crystal, symmetry, functional, result
Ba2HfOS3, Immm, r2SCAN meta-GGA, average self-force constant of Ba 73 N/m; average self-force constant of Hf 219 N/m; average self-force constant of O 130 N/m; average self-force constant of S 103 N/m
Na2SO3, "P-3, #147", r2SCAN meta-GGA, average self-force constant of Na 50 N/m; average self-force constant of S 752 N/m; average self-force constant of O 277 N/m
MgS, "R3m, #160", r2SCAN meta-GGA, average self-force constant of Mg 114 N/m; average self-force constant of S 126 N/m
W4Ni2C, Fd-3m, r2SCAN meta-GGA, average self-force constant of W 266 N/m; average self-force constant of Ni 187 N/m; average self-force constant of C 304 N/m
TiSnO4, Cm, r2SCAN meta-GGA, average self-force constant of Ti 311 N/m; average self-force constant of Sn 415 N/m; average self-force constant of O 224 N/m
NiMnCr2O6, "R3, #146", r2SCAN+U, average self-force constant of Ni 208 N/m; average self-force constant of Mn 455 N/m; average self-force constant of Cr 365 N/m; average self-force constant of O 243 N/m
spinel ZnCr2S4, "Fd-3m, #227", r2SCAN meta-GGA, average self-force constant of Zn 103 N/m; average self-force constant of Cr 204 N/m; average self-force constant of S 159 N/m
alpha-SrBr2, -, r2SCAN+rVV10, average self-force constant of Sr 63 N/m; average self-force constant of Br 49 N/m
FeGe, C2/m, r2SCAN meta-GGA, average self-force constant of Fe 150 N/m; average self-force constant of Ge 126 N/m
Cu2In2O5, "Pna21, #33", r2SCAN meta-GGA, average self-force constant of Cu 224 N/m; average self-force constant of In 247 N/m; average self-force constant of O 189 N/m
Nb, Im-3m, r2SCAN meta-GGA, average self-force constant of Nb 119 N/m
calcium-ferrite-type CaGa2O4, -, r2SCAN meta-GGA, average self-force constant of Ca 169 N/m; average self-force constant of Ga 263 N/m; average self-force constant of O 207 N/m
half-Heusler ZrNiSn, -, r2SCAN meta-GGA, average self-force constant of Zr 179 N/m; average self-force constant of Ni 145 N/m; average self-force constant of Sn 171 N/m
Sr2AlMoO6, "I4/mmm, #139", r2SCAN+U, average self-force constant of Sr 108 N/m; average self-force constant of Al 275 N/m; average self-force constant of Mo 555 N/m; average self-force constant of O 203 N/m
GaGeSb, "P-3m1, #164", r2SCAN+rVV10, average self-force constant of Ga 141 N/m; average self-force constant of Ge 146 N/m; average self-force constant of Sb 163 N/m
BaAg2Hg2O4, "P4/nbm, #125", r2SCAN meta-GGA, average self-force constant of Ag 130 N/m; average self-force constant of Ba 67 N/m; average self-force constant of Hg 237 N/m; average self-force constant of O 158 N/m